First-principles data

trigonal Si7Sn5 in P3m1 by PET-OMAD-S (machine-learned potential) -> incompressibility 60 GPa
rhombohedral GeO6SnZn2 in R3 by SevenNet-0+D3(BJ) (machine-learned potential) -> incompressibility 160 GPa
Ti3NbC3N in Amm2 by PBEsol -> incompressibility 288 GPa
tetragonal BGaLi2Te4 in I-4 by MACE-MPA-0 (machine-learned potential) -> incompressibility 29 GPa
Sc2Fe2Al in Immm by PBEsol -> incompressibility 117 GPa
hexagonal C2PSTi4 in P-6m2 by PBEsol -> incompressibility 198 GPa
tetragonal Au4TiZn3 in P4/mmm by PBEsol -> incompressibility 145 GPa
tetragonal AuGa2Zr in P4/mmm by HSE06 -> incompressibility 124 GPa
tetragonal CdLiRbS2 in I-4m2 by PET-MAD-S 1.6+D3(BJ) (machine-learned potential) -> incompressibility 29 GPa
triclinic CuO6Y3 in P-1 by MACE-MPA-0 (machine-learned potential) -> incompressibility 143 GPa
orthorhombic Al3HfInV2 in Fmm2 by PBEsol -> incompressibility 133 GPa
trigonal HfPtS3Te in P3m1 by rVV10 -> incompressibility 39 GPa
Ta3NbN4 in P-6m2 by PET-MAD-S 1.6 (machine-learned potential) -> incompressibility 271 GPa
orthorhombic Al2GeO5 in Cmcm by rigid-ion Morse (force field) (remark: doubtful: it relaxed to a cell whose proportions differ from the given one's by over 8%) -> incompressibility 207 GPa
Ba4Au2AsP in P2/m by PET-MAD-S 1.6 (machine-learned potential) -> incompressibility 33 GPa
ScAl4N5 in I-4m2 by PBEsol -> incompressibility 187 GPa
monoclinic Ca2Ga3Ge in Cm by PET-OMAD-S (machine-learned potential) -> incompressibility 52 GPa
tetragonal MgSr2Zn in P4/mmm by PBEsol -> incompressibility 24 GPa
tetragonal AgCuLa2 in P4/mmm by PBEsol -> incompressibility 58 GPa
tetragonal As4BeGe2Mg in I-4 by SevenNet-l3i5 (machine-learned potential) -> incompressibility 57 GPa
tetragonal AlCu2Nb in P4mm by PBEsol -> incompressibility 160 GPa
NbVIr2O8 in Immm by PBEsol -> incompressibility 265 GPa
rhombohedral BeCdSSe in R3m by PBEsol -> incompressibility 63 GPa
BaMn2BiAs in I4mm by r²SCAN (remark: not the ground state; doubtful: it relaxed to a cell whose proportions differ from the given one's by over 8%) -> incompressibility 39 GPa
ZrTiLiIn in P4mm by MACE-MPA-0 (machine-learned potential) -> incompressibility 68 GPa
monoclinic La3P3Se2Sr3Te in Cm by SevenNet-l3i5 (machine-learned potential) -> incompressibility 52 GPa
cubic CaF6Te in Fm-3m by PBEsol -> incompressibility 56 GPa
tetragonal AgMoPt2 in P4/mmm by HSE06 -> incompressibility 202 GPa
monoclinic AlGa3Sb2SnTe in Cm by PET-OMAD-S (machine-learned potential) -> incompressibility 45 GPa
trigonal C4HfSnTi2 in P3m1 by PBEsol -> incompressibility 153 GPa
cubic HfIrYZn in F-43m by PBEsol -> incompressibility 133 GPa
orthorhombic AlTa5 in Cmmm by SevenNet-l3i5 (machine-learned potential) (remark: doubtful: it relaxed to a cell whose proportions differ from the given one's by over 8%) -> incompressibility 189 GPa